Computed values

Compound	System	Method	Remark	Result
a free-standing (001) film of 6 cation layers cut from monoclinic (P21/c) Hf0.5Zr0.5O2	Hf and Zr in alternate planes, with 2 HCl taken up on each face per 27 Å² cell	r2SCAN+rVV10	not checked against measurements; sensitive to the arrangement of H	mean cation Bader charge in cation layer 1 (counted from the face with the higher vacuum level) 2.63 e; mean cation Bader charge in cation layer 2 (counted from the face with the higher vacuum level) 2.66 e; mean cation Bader charge in cation layer 3 (counted from the face with the higher vacuum level) 2.66 e; mean cation Bader charge in cation layer 4 (counted from the face with the higher vacuum level) 2.66 e; mean cation Bader charge in cation layer 5 (counted from the face with the higher vacuum level) 2.66 e; mean cation Bader charge in cation layer 6 (counted from the face with the higher vacuum level) 2.64 e
freestanding (0001)-oriented film of wurtzite ZnO (P63mc, 4 cation layers thick)	2×2 lateral supercell (A = 36 Å²), F⁻ anions added on the positive polar face and H⁺ cations on the negative one, 2 per face	r2SCAN+rVV10	not checked against measurements	mean cation Bader charge in cation layer 1 (counted from the polarization's positive face) 1.32 e; mean cation Bader charge in cation layer 2 (counted from the polarization's positive face) 1.27 e; mean cation Bader charge in cation layer 3 (counted from the polarization's positive face) 1.27 e; mean cation Bader charge in cation layer 4 (counted from the polarization's positive face) 1.26 e
a free-standing (10-10) film of 6 cation layers cut from wurtzite (P63mc) GaN	at -2% biaxial strain, bare	r2SCAN+rVV10	not checked against measurements	mean cation Bader charge in cation layer 1 (counted from the surface, mean of both faces) 1.57 e; mean cation Bader charge in cation layer 2 (counted from the surface, mean of both faces) 1.62 e; mean cation Bader charge in cation layer 3 (counted from the surface, mean of both faces) 1.63 e
a free-standing (100) film of 4 cation layers cut from cubic (Fm-3m) ZrO2	bare	r2SCAN+rVV10	not checked against measurements; the film left that phase as it relaxed, and what it became depends on the search	mean cation Bader charge in cation layer 1 (counted from the surface, mean of both faces) 2.60 e; mean cation Bader charge in cation layer 2 (counted from the surface, mean of both faces) 2.67 e
a free-standing (0001) film of 4 cation layers cut from layered hexagonal (P63/mmc) AlN	indexed on a 3.3 × 3.3 × 4.1 Å cell, bare	r2SCAN+rVV10	not checked against measurements	mean cation Bader charge in cation layer 1 (counted from the surface, mean of both faces) 2.41 e; mean cation Bader charge in cation layer 2 (counted from the surface, mean of both faces) 2.45 e
a free-standing (001) film of 6 cation layers cut from polar orthorhombic (Pca21) HfO2	polar axis c, at +1.5% biaxial strain, bare, faces named by its polarization as cut	r2SCAN+rVV10	not checked against measurements; the film left that phase as it relaxed, and what it became depends on the search	mean cation Bader charge in cation layer 1 (counted from the polarization's positive face) 2.59 e; mean cation Bader charge in cation layer 2 (counted from the polarization's positive face) 2.65 e; mean cation Bader charge in cation layer 3 (counted from the polarization's positive face) 2.65 e; mean cation Bader charge in cation layer 4 (counted from the polarization's positive face) 2.65 e; mean cation Bader charge in cation layer 5 (counted from the polarization's positive face) 2.65 e; mean cation Bader charge in cation layer 6 (counted from the polarization's positive face) 2.59 e
7-cation-layer brookite TiO2(010) slab in vacuum	clean slab, indexed to a 9.2 × 5.4 × 5.1 Å bulk cell	r2SCAN+rVV10	not checked against measurements	mean cation Bader charge in cation layer 1 (counted from the surface, mean of both faces) 2.26 e; mean cation Bader charge in cation layer 2 (counted from the surface, mean of both faces) 2.33 e; mean cation Bader charge in cation layer 3 (counted from the surface, mean of both faces) 2.35 e; mean cation Bader charge in cation layer 4 (counted from the surface, mean of both faces) 2.35 e
freestanding Al2O3 thin film with (001) surfaces and 6 cation layers derived from the bulk θ structure (C2/m)	indexed on a 11.8 × 2.9 × 5.6 Å cell, 2×1 cell, with 1 × (O replaced by 2 F) on each face per 34 Å² cell	r2SCAN+rVV10	not checked against measurements	mean cation Bader charge in cation layer 1 (counted from the surface, mean of both faces) 2.51 e; mean cation Bader charge in cation layer 2 (counted from the surface, mean of both faces) 2.50 e; mean cation Bader charge in cation layer 3 (counted from the surface, mean of both faces) 2.50 e